Compound  Symmetry  Case  Theory  Remark  Result
an isolated pair of neutral Zr and Xe atoms  -  lowest electronic state found, classical scattering by the repulsive part of the potential, by centre-of-mass energy  scalar-relativistic r2SCAN  not checked against measurements  transport cross-section σtr at E = 100 eV 5.98 Å²; transport cross-section σtr at E = 300 eV 3.63 Å²; transport cross-section σtr at E = 1000 eV 1.93 Å²; transport cross-section σtr at E = 3000 eV 1.03 Å²
delta-Ni2Al3  P-3m1  -  r2SCAN + Boltzmann transport  this method missed its lab check  phonon-limited electrical resistivity along a at 673 K 11.2 μΩ-cm; phonon-limited electrical resistivity along c at 673 K 16.3 μΩ-cm; average electrical resistivity over crystal directions at 673 K, phonon scattering only 12.5 μΩ-cm